1. N on Si's site with added H near the interface of SiO2 on Si0.75Ge0.25(001) strained to Si, Si0.75Ge0.25 side of interface 1, d = 2.4 Å: DFT-HSE06 (remark: one site in one model; this method missed its lab check) isotropic Si-29 hyperfine coupling of the atom with the most spin (charge state -1) -364.9 MHz
2. oxygen-vacancy–hydrogen complex near the interface of o-Hf0.5Zr0.5O2(100) grown on a-SiO2, 5.7 Å deep in a-SiO2, measured from interface 1: DFT-HSE06 (remark: one site in one model; the passivant doesn't stay bonded at the defect; its depth differs with its charge; this method missed its lab check) isotropic Si-29 hyperfine coupling of the atom with the most spin (charge state +2) -1105.2 MHz